{"compound": "BiLa₂O₂", "space_group": "I4/mmm", "method": "MACE-MPA-0 (machine-learned potential)", "volume [Å³/atom]": 24}
{"compound": "Sr₃SiSe", "space_group": "P3m1", "method": "PBE", "volume [Å³/atom]": 35}